DFT results

Within DFT-PBEsol, Mg2NaKAs2 (space group P4mm) ((100) biaxial strain, ε = -1.5%) is found to have a ⟨σ_∥⟩ (tension positive) of -1.193 GPa. Within DFT (r2SCAN), WTiO5 (space group Amm2) ((001) biaxial strain, ε = +2.4%) is found to have a ⟨σ_∥⟩ (tension positive) of 11.90 GPa. Pb4C3Ge (space group P-4m2) ((001) biaxial strain, ε = -1.5%) was studied in revPBE+D3(BJ), where its ⟨σ_∥⟩ (tension positive) equals -1.354 GPa. Within DFT-PBE, GaScO3 (space group R3c) ((0001)-plane biaxial strain: +2%, cell clamped out of plane) is found to have a ⟨σ_∥⟩ (tension positive) of 8.268 GPa. Within DFT-PBEsol, IrCu2 (space group I4/mmm) (-0.5% biaxial strain in the (110) plane) (remark: doubtful) is found to have a ⟨σ_∥⟩ (tension positive) of -1.386 GPa. NbTaLi2O6 (space group R3) ((11-20)-plane biaxial strain: -2.25%, cell clamped out of plane) was studied in DFT-PBEsol, where its ⟨σ_∥⟩ (tension positive) equals -7.876 GPa. Within DFT (LDA), InAlSc8N10 (space group P2/m) ((001) biaxial strain, ε = +4.5%) is found to have a ⟨σ_∥⟩ (tension positive) of 19.62 GPa. GeSi7 (space group R3m) (-1.5% biaxial strain in the (0001) plane) was studied in DFT (LDA), where its ⟨σ_∥⟩ (tension positive) equals -3.404 GPa. Zn3Ag (space group P-6m2) ((0001) biaxial strain, ε = +1.2%) was studied in DFT (r2SCAN), where its ⟨σ_∥⟩ (tension positive) equals 2.006 GPa. GeHf5N8 (space group I-4) (-2% biaxial strain in the (001) plane) was studied in DFT-PBE, where its ⟨σ_∥⟩ (tension positive) equals -2.040 GPa. Within DFT-PBEsol, Sr2ZrSnO6 (space group I4/m) (-2.4% biaxial strain in the (100) plane, other dimensions held) is found to have a ⟨σ_∥⟩ (tension positive) of -10.68 GPa. Within DFT-PBE, MgYAuPb (space group F-43m) (+1% biaxial strain in the (001) plane) is found to have a ⟨σ_∥⟩ (tension positive) of 0.464 GPa.